Calculations on a C atom (in a molecule with no bond to the surface; bonded to 3 H and C; one of 4 alike) of intact adsorbed Si(OEt)4 on amorphous SiO2 with 4.1 OH per nm² (coverage 0.69 per nm²) with r²SCAN on r²SCAN+rVV10 geometries (remark: one small patch, and a learned potential made the glass; the surface is metastable, as it has a lower form) yield a ground-state QTAIM charge of C of 0.03 e, a Bader charge on C in the core-hole state, including the charge of the hole of -1.12 e, a Bader electrons gained by the adsorbate upon core-hole creation (overestimates the charge transfer) of 0.04 and a highest minus lowest initial-state C 1s core-level shift (CLS) among like atoms of 0.52 eV.